DFT results

Within PET-OMat-S (machine-learned potential), trigonal In5GaP6 in P31m, no. 157 is found to have a C44 of 28.95 GPa. Within HSE06@PBE, cubic perovskite cesium cadmium fluoride (+3.6% uniaxial strain along [001]) is found to have a calculated E_gap of 5.17 eV.